{"formula": "a-InGaZnO4 (6.9 OH/nm²)", "case": "surface O atom (bonded to Zn, and to W of the adsorbate; 0.3 Å below the adsorbate-free surface's top heavy atom) beside intact adsorbed WF6, coverage = 0.86/nm2", "xc": "PBEsol ΔSCF on r2SCAN+rVV10 geometries", "remark": "its lab check passed, but had no case like this; one small patch, and a learned potential made the glass; the surface is metastable, as it has a lower form; a bond of the surface opens", "O 1s BE (vs. E_vac of the adsorbate-free surface, one-point calibration to experiment) [eV]": 536.26, "ΔEB(O 1s) relative to the substrate line [eV]": 1.61}
{"formula": "Hf-doped β-Ga2O3 (C2/m, 1.67% of Ga sites substituted, 6.3×10²⁰ cm⁻³)", "case": "neutral impurity under periodic boundary conditions, site surrounded by 6 O, cell held at the undoped r2SCAN lattice, without spin-orbit coupling", "xc": "DFT-r2SCAN", "remark": "the same calculation in HSE06 missed its lab check", "m_opt,a of the pristine host under rigid-band electron doping to the same carrier concentration [m0]": 0.398, "electron optical effective mass along b from the rigid bands of the pristine host at equal carrier density [m0]": 0.391, "electron optical effective mass perpendicular to both a and b from the rigid bands of the pristine host at equal carrier density [m0]": 0.382}
{"formula": "La4Al5Br2", "sg": "Cmmm, orthorhombic", "case": "r2SCAN-relaxed structure, c < a < b", "xc": "r2SCAN with spin–orbit coupling", "ballistic conductance per unit area across the (001) plane [×10¹⁵ S/m²]": 0.191, "ballistic conductance per unit area across the (100) plane [×10¹⁵ S/m²]": 0.121, "ballistic conductance per unit area across the (010) plane [×10¹⁵ S/m²]": 0.127, "ballistic conductance per unit area across the (110) plane [×10¹⁵ S/m²]": 0.134, "ballistic conductance per unit area across the (101) plane [×10¹⁵ S/m²]": 0.188, "ballistic conductance per unit area across the (011) plane [×10¹⁵ S/m²]": 0.190}
{"formula": "hydroxylated anatase TiO2(001), with 4.7 terminal OH per nm², after replacing 1.6 OH per nm² by Br", "case": "1.28 nm² cell", "xc": "r2SCAN+rVV10", "remark": "a rebuilt layer, which a real surface needn't reach; from a provisional projection", "mean ICOHP per Br–Ti bond, added Br with 2 Ti neighbours [eV]": -2.50, "average Br–Ti ICOBI of added Br atoms coordinated to 2 Ti": 0.47}
{"formula": "amorphous Ga2O3", "case": "Ga atom (bonded to 5 O; 3.23 Å from the defect) at interstitial H (charge -1; as H on metal; nearest metals Ga at 1.5 Å, Ga at 2.9 Å, Ga at 2.9 Å, Ga at 3.0 Å and Ga at 3.0 Å)", "xc": "DFT-r2SCAN", "remark": "such values missed their lab check; a learned potential made the glass; usually not the lowest form at this charge; includes a lasting rearrangement of the glass", "C_Q (e²qQ/h) of ⁷¹Ga [MHz]": 15.8, "asymmetry ηQ of the quadrupole coupling tensor": 0.54}
{"formula": "ferroelectric t-PbTiO3(001) (P4mm) between (001)-oriented vanadium plates with no voltage across them", "case": "16 cation planes thick, ending in TiO2 below and PbO above, bcc V strained to fit the film, abrupt single-domain model", "xc": "LDA on r2SCAN+rVV10 geometries", "remark": "not checked against measurements; the electrode is strained by up to 7.9%; carriers spilled into the film in r2SCAN+rVV10, so barriers and fields reflect a pinned band edge, not the interface; sensitive to the k-mesh", "interface-averaged electron Schottky barrier in the up-polarized state minus that in the down-polarized state [eV]": 0.14}
{"formula": "otherwise clean Si(001)-2×1, with its top layer of Ge", "case": "reaction SiH2* → SiH* + H* (decomposition of an adsorbed fragment; the group's H moves to a surface Ge atom that is two bonds from its site) bridging the two atoms of one dimer (Ge and Ge), 2.36 nm² cell", "xc": "r2SCAN+rVV10", "remark": "this method missed its lab check on barriers; the path was followed in a higher electronic state", "energy barrier [eV]": 1.31, "activation energy for the back reaction [eV]": 0.82}
{"formula": "isolated neutral Be–Pb atom pair", "case": "lowest state found, E(AB) − E(A) − E(B)", "xc": "scalar-relativistic MP2", "remark": "not checked against measurements", "interaction energy at a separation of 0.7 Å [eV]": 204.8}